DFT results

the study of a defect (r2SCAN+rVV10, against HSE06's band edges, with one trapped carrier's self-interaction removed) gives a S substitutional on Cl (SCl) in AsCl2PSi2 [#4] a mid-gap defect formation energy in the most favourable chemical-potential limit of 1.32 eV.